Ti$_2$B (I4/mcm), compare: mixture | PBEsol against the same mixture relaxed again | energy in PBEsol above the mixture of its competing phases: 157 meV per atom
Ni$_3$SnO$_5$ (Pc) | r2SCAN+U+rVV10 | largest atomic moment: 1.67 μB | magnetisation: 0.25 T | lead of parallel spins over the best other order: -75.6 meV per magnetic atom
Co$_2$Ga (I4/mmm), double counting: fixed, bands: pbesol, kelvin: 600 | PBEsol+DMFT at 600 K with a fixed double counting | magnetic ions' share of the states at the poorer edge of the gap by DMFT, taken as 0 if there is no gap or a wide band sets it: 0.00 %
GeRuO$_4$ (P$\bar{4}$2$_1$m) | r2SCAN | largest atomic moment: 0.93 μB | magnetisation: 0.00 T | size of the spin polarisation at Fermi level: 0.00 %
W4CrFePtCu (P21/m) | r2SCAN | energy of formation: -0.03 eV/atom
Hf$_2$VN$_4$ (R3m) | r2SCAN (remark: the magnetic order is undecided) | largest atomic moment: 0.86 μB | magnetisation: 0.14 T | size of the spin polarisation at Fermi level: 84 % | lead of parallel spins over the best other order: 2 meV per magnetic atom
Ta$_2$Mn$_3$Fe (Amm2) | PBEsol+DMFT at 600 K with a fixed double counting, paramagnetic | paramagnet's gap by DMFT: 0.0 eV | mass enhancement by DMFT: 1.79 | electronic heat capacity coefficient γ by DMFT, per formula unit: 51.2 mJ/(mol K²) | largest instantaneous local moment along one axis by DMFT: 2.32 μB | paramagnet's largest lasting local moment along one axis by DMFT: 1.13 μB
Li$_6$MnV$_2$O$_6$ (P$\bar{3}$m1) | r2SCAN+U | energy of formation: -2.04 eV/atom
YCoMnO$_5$ (Pbam) | r2SCAN+U | volume: 10.7 Å³/atom
NiMnS2 (P63mc) | r2SCAN+rVV10 | volume: 15.2 Å³/atom
Ra$_2$TiO$_4$ (P2$_1$/c) | HSE06 | calculated least direct gap: 5.42 eV | density: 7.04 g/cm³ | energy above competing phases: -66 meV/atom
Ni$_7$B (Cmcm) | r2SCAN | energy of formation: -0.06 eV/atom
MgTe (P42/mnm), (100) surface | r2SCAN+rVV10 | surface energy: 0.35 J/m2
Bi$_2$CuInO$_6$ (P2$_1$/c) | r2SCAN+rVV10 | density: 8.52 g/cm³ | energy above competing phases: 85 meV/atom | cohesive energy: 4.15 eV/atom
FeB-type manganese monoboride | r2SCAN | net moment: 1.04 μB/atom; vs observed: saturation moment per atom = 0.97 μB (0 K)
CrTc2O2F7 (C2/c), (100) surface | r2SCAN+U (remark: may be polar) | surface energy: 0.98 J/m2
Nb$_4$AsS (P4mm) | a learned potential, on a structure that the potential relaxed and DFT didn't | volume by a learned potential, on a structure that it relaxed and DFT didn't: 17.25 Å³ per atom | formation energy by a learned potential, on a structure that it relaxed and DFT didn't: -0.605 eV per atom | energy above rivals by a learned potential, on a structure that it relaxed and DFT didn't: 130 meV per atom
Li$_3$MnN$_2$ (Ibam) | r2SCAN | shear modulus: 57 GPa | Young's modulus: 139 GPa
LiCuBeSiO$_4$ (I$\bar{4}$) | HSE06 | calculated least direct gap: 4.06 eV
Sn$_2$TeS$_2$ (R$\bar{3}$m) | rev-vdW-DF2 | net moment: 0.00 μB/atom
Mg$_{19}$SiN$_{10}$S$_2$ (P6$_3$/mmc) | r2SCAN | energy of formation: -0.90 eV/atom
manganese(II) bromide (P$\bar{3}$m1) | r2SCAN+U+rVV10 | net moment: 1.30 μB/atom
MgRu$_3$Sb$_3$ (Cm) | r2SCAN+rVV10 | net moment: 0.00 μB/atom
FeAlGe$_2$ (R$\bar{3}$m) | r2SCAN (remark: the magnetic order is undecided) | net moment: 0.47 μB/atom
Mn$_3$FeGe$_3$ (P4/nmm) | r2SCAN | density: 6.93 g/cm³ | energy above competing phases: 157 meV/atom | cohesive energy: 3.72 eV/atom | states at Fermi level: 0.62 per eV per atom
Cr$_4$CoAl$_2$B$_4$ (Immm) | r2SCAN (remark: the magnetic order is undecided) | net moment: 0.00 μB/atom
BiMg$_3$O$_5$ (P$\bar{1}$) | r2SCAN+rVV10 | energy of formation: -2.35 eV/atom
Cr3WN4 (P-6m2) | r2SCAN | net moment: 0.00 μB/atom
Cu$_6$Sn (P$\bar{3}$) | r2SCAN | density: 8.14 g/cm³ | energy above competing phases: 27 meV/atom | cohesive energy: 3.78 eV/atom | states at Fermi level: 0.29 per eV per atom
Re3Tc3MnB3 (P63mc) | r2SCAN | density: 13.47 g/cm³ | energy above competing phases: 2 meV/atom | cohesive energy: 6.63 eV/atom | states at Fermi level: 0.48 per eV per atom
TiV$_4$CrGa$_2$ (P4$_2$/mcm) | r2SCAN | density: 6.42 g/cm³ | energy above competing phases: 81 meV/atom | cohesive energy: 4.29 eV/atom | states at Fermi level: 0.90 per eV per atom
RuB2 (Pmmn) | r2SCAN | energy of formation: -0.31 eV/atom